Compound & Symmetry & Theory & Result \\
\hline
inverse spinel NiIn$_2$S$_4$ & Imma, orthorhombic & r2SCAN & computed least direct gap slope with log volume -4.67 eV; log moment slope with log volume 0.16; hydrostatic bulk modulus 81.6 GPa \\
MnP$_2$O$_6$ & C2/c, monoclinic & r²SCAN+U & computed least direct gap slope with log volume 0.44 eV; log moment slope with log volume 0.02; hydrostatic bulk modulus 75.4 GPa \\
BaCo(SeO$_3$)$_2$ & Pnma, orthorhombic & r²SCAN+U & computed least direct gap slope with log volume 1.98 eV; log moment slope with log volume -0.01; hydrostatic bulk modulus 50.2 GPa \\
WMo$_2$Se$_2$S$_4$ & P$\bar{6}$m2, hexagonal & r²SCAN+rVV10 & computed least direct gap slope with log volume -1.84 eV; hydrostatic bulk modulus 35.7 GPa \\
BaMgS$_2$ & Cmcm, orthorhombic & r²SCAN+rVV10 & computed least direct gap slope with log volume 3.85 eV; hydrostatic bulk modulus 50.5 GPa \\
ScWN$_3$ & R3c, rhombohedral & r2SCAN & computed least direct gap slope with log volume 0.71 eV; hydrostatic bulk modulus 194 GPa \\
C$_{12}$H$_{15}$ClN$_2$O$_2$S & P$\bar{1}$, triclinic & r²SCAN+rVV10 & computed least direct gap slope with log volume 0.01 eV; hydrostatic bulk modulus 13.5 GPa \\
Ba$_2$TeSe$_2$ & I4/mmm, tetragonal & r²SCAN+rVV10 & computed least direct gap slope with log volume 1.23 eV; hydrostatic bulk modulus 33.8 GPa \\
MgMn$_4$Si$_8$O$_{22}$ & P1, triclinic & r²SCAN+U & computed least direct gap slope with log volume 1.66 eV; log moment slope with log volume 0.10; hydrostatic bulk modulus 71.5 GPa \\
GaHfF$_5$ & C2/c, monoclinic & r2SCAN & computed least direct gap slope with log volume -1.87 eV; hydrostatic bulk modulus 8.6 GPa \\
Bi2PdAuO6 & P21/c & r2SCAN & computed least direct gap slope with log volume 1.73 eV; log moment slope with log volume 1.35; hydrostatic bulk modulus 81.1 GPa \\
Pb$_3$(AsO$_4$)$_2$ & P2$_1$/c, monoclinic & r2SCAN & computed least direct gap slope with log volume -1.21 eV; hydrostatic bulk modulus 45.7 GPa \\